According to r2SCAN, the Co_i defect in Ba2Pd9Sb3 [C2/c, no. 15] has a relaxation volume Ω_rel of an interstitial cobalt atom of 17.3 Å3 and a difference in total cell magnetic moment (with minus without one interstitial Co atom) of 2.15 μ_B. At the r2SCAN level, the Co_i defect in AlO4Ta [C2/m, no. 12] shows a relaxation volume Ω_rel of an interstitial cobalt atom of 5.9 Å3 and a difference in total cell magnetic moment (with minus without one interstitial Co atom) of 1 μ_B.